DFT results

tetragonal HfTiGa4 intermetallic [#119]
functional: PBE
density of states N(E) averaged over approximately EF ± 0.4 eV: 0.364 states/eV per atom

monoclinic Bi2InSbTe3Se3 [#8], ultrathin sheet, 1-layer slab
functional: LDA
remark: doubtful
IP: 5.62 eV